compound, system, method, remark, pre-reaction adsorption energy (negative = favorable) [eV], E(separated products) − E(separated reactants) [eV], relative energy of the adsorbed product state (separated reactants = 0) [eV], energy required to desorb the volatile reaction product [eV]
(101) surface of α-cristobalite SiO₂ with a single-silanol density of 4.9 nm⁻², "etch step (*O)3Si(CF3) + H2O(g) → (*O)3Si(OH) + CHF3(g) (H2O replacing CF3), 1.63 nm² surface cell", RPBE//r²SCAN+rVV10, not checked against measurements, -0.26, -1.53, -1.48, -0.05